| Formula | Symmetry | Theory | Bulk modulus B [GPa] |
|---|---|---|---|
| ordered Sr$_{0.25}$Ba$_{0.75}$S | Cmmm, no. 65 | PBEsol | 48 |
| ZnInAlSe$_{4}$ | I$\bar{4}$, no. 82 | PET-OMAD-S (machine-learned potential) | 36 |
| Hf$_{2}$GeN | P6$_{3}$/mmc, no. 194 | PBEsol | 182 |
| Cu2TlAlS3Se | P1 | PBEsol | 73 |
| Ca$_{2}$Ru | Fm$\bar{3}$m, no. 225 | PET-OMAD-S (machine-learned potential) | 46 |
| YAu$_{5}$ | P6/mmm, no. 191 | PBEsol | 141 |
| CrMoRu | Imma, no. 74 | PBEsol | 274 |
| In$_{4}$AlSb$_{3}$P$_{2}$ | Cm, no. 8 | PET-OMAD-S (machine-learned potential) | 51 |